Li2SnGeBr6 (R3) | GGA-PBEsol | CBM effective mass: 0.87 m₀
Al7P2As3Sb2 (R3m) | r2SCAN meta-GGA | CBM effective mass: 0.34 m₀
Sn2TiO4 (P-3m1) | r2SCAN+rVV10 | CBM effective mass: 1.21 m₀
Cd5SSe4 (I-4) | HISS | CBM effective mass: 0.14 m₀
Mg4Hg2Te3S3 (P1) | DFT-LDA | CBM effective mass: 0.14 m₀
magnesium silicon arsenide (Pna21) | r2SCAN+D3(BJ) | CBM effective mass: 0.39 m₀
ZnN6 (C2) | MS1 (remark: doubtful) | CBM effective mass: 1.46 m₀
ordered Mg0.5Zn0.5O (R3m), +1% isotropic strain within the (0001) plane | GLLB-SC | CBM effective mass: 0.33 m₀
NaLiZnPbSe4 (Pc) | HSE06 hybrid DFT | CBM effective mass: 0.30 m₀
CaCu2SiS4 (I-42m) | GGA-PBEsol (remark: doubtful: two programs disagree under PBEsol) | CBM effective mass: 0.60 m₀
half-Heusler TiIrSb (F-43m) | r2SCAN meta-GGA | CBM effective mass: 0.66 m₀
lutetium pyrogermanate (C2/m) | GGA-PBEsol | CBM effective mass: 0.40 m₀
ordered In0.5Al0.5P0.5Sb0.5 (P2221) | mBEEF | CBM effective mass: 0.13 m₀
Li3CuAg2At6 (P31m) | HSE06 hybrid DFT | CBM effective mass: 0.17 m₀
Ba2CaMg6Sb6 (P-31m) | MS0 | CBM effective mass: 0.33 m₀
Li3NbSeTe3 (R3m) | GGA-PBEsol (remark: doubtful: the gap is so narrow that the bands may be inverted) | CBM effective mass: 0.43 m₀
ordered Cd0.25Zn0.75Te0.5S0.5 (Amm2) | mTASK | CBM effective mass: 0.20 m₀
LiSr2NS (P4/mmm) | TPSS (remark: doubtful: the gap is so narrow that the bands may be inverted) | CBM effective mass: 0.22 m₀
CaSnN2 (I-42d) | PBEsol+D3(BJ) (remark: doubtful: it relaxed to a cell whose proportions differ from the given one's by over 8%) | CBM effective mass: 0.24 m₀
La4O2Te3S (Cm) | r2SCAN meta-GGA | CBM effective mass: 0.53 m₀
K3AuO2 (Ibam) | r2SCAN meta-GGA | CBM effective mass: 1.08 m₀
ordered Mg1.5Zn0.5SnO4 (P-3m1) | r2SCAN+rVV10 | CBM effective mass: 0.32 m₀
Zn7S3SeTe3 (R3m) | GGA-PBEsol (remark: doubtful: the gap is so narrow that the bands may be inverted) | CBM effective mass: 0.10 m₀
InB3AsPSb2 (P1) | HSE06 hybrid DFT | CBM effective mass: 0.25 m₀
Hf2TiSeS5 (Cm) | r2SCAN+D3(BJ) (remark: doubtful) | CBM effective mass: 0.82 m₀
ordered Hg0.25Zn0.75S0.5Se0.5 (Cmm2) | GGA-PBEsol | CBM effective mass: 0.09 m₀
Ca2ZnNAs (P21/m) | PBEsol+D3(BJ) | CBM effective mass: 0.69 m₀
ordered Cu2MgSi0.5Ge0.5S4 (Pm) | BEEF-vdW | CBM effective mass: 0.30 m₀
CsRb2WO3F3 (R3) | GGA-PBEsol | CBM effective mass: 2.78 m₀
ordered CsMg0.5Zn0.5As0.75P0.25 (Fmm2) | OFR2 | CBM effective mass: 0.23 m₀
Ba2MgO3 (P-3m1) | SG4 | CBM effective mass: 0.56 m₀
Cd3Te2Cl2 (I213) | PBEsol+D3 | CBM effective mass: 0.17 m₀